Within vdW-DF3-opt2, HfTe₄ [P2₁/m, no. 11] is found to have an E_f of -0.47 eV atom⁻¹.

ZrTi₂O [Cmmm, no. 65] was studied in r2SCAN+rVV10, where its crystal density equals 5.74 g/cc, its ΔE vs. competing phases equals -30 meV/atom, its cohesive energy Ec equals 6.26 eV atom⁻¹ and its density of states at the Fermi energy equals 0.56 per eV per atom.

Within r²SCAN, DyThNi3P3O [P4/nmm] is found to have a volume of 14.4 Å^3/atom.

Ti₆Os₅Hg [P4/mmm, no. 123] was studied in r²SCAN, where its r2SCAN square-wire resistivity ρ (w = 8 nm, T = 300 K) equals 55.3 μΩ-cm.

Au₃Ge₂Si₃P₆ [I4̄3m, no. 217] was studied in r²SCAN, where its crystal density equals 6.38 g/cc and its cohesive energy Ec equals 3.89 eV atom⁻¹.

Zn₂GaPN₄ [I4̄, no. 82] was studied in r2SCANh, where its optical permittivity ε_opt equals 4.89, its minimum optical phonon frequency at q = 0 equals 178 cm^-1 and its wavenumber of the highest vibrational mode at the Brillouin zone center with TO–LO splitting equals 991 cm^-1.

NdCrSe₃ [Pnma, no. 62] was studied in HSE06 (remark: 4f levels left out), where its calculated minimum direct band gap equals 0.63 eV and its calculated band gap with SOC equals 0.57 eV.

rubidium niobate (RbNbO₃) [P4mm, no. 99] was studied in DD-r2SCANH with spin-orbit coupling, where its calculated band gap equals 4.22 eV.